Computed values

At the DD-r2SCAN level, a pair made of a Ba substitutional on Hf and a Ta substitutional on Hf (Ba_Hf–Ta_Hf) in monoclinic HfO₂ [P2₁/c] (net spin 0 μB at charge +1 and 1 μB at charge 0) (remark: one charge is never the lowest (negative U); such values missed their lab check) shows a vertical photoluminescence energy for electron capture at charge +1 of 0.66 eV.